DFT results

crystal  symmetry  system  functional  remark  solution energy (Mo-rich, Al from bulk Al) [eV]  solution energy (N-rich, Al from bulk Al) [eV]
Mo$_2$N  I4$_1$/amd, No. 141  aluminum dopant on a nitrogen site (Al$_\text{N}$), element-rich limits at μ$_i$ = μ$_i$(pure element) or where a vacancy formation energy reaches zero, other compounds neglected  optB86b-vdW on r2SCAN geometries  not checked against measurements; the host's order may not be its lowest; the perfect host can distort, which makes this less sure  5.18  5.68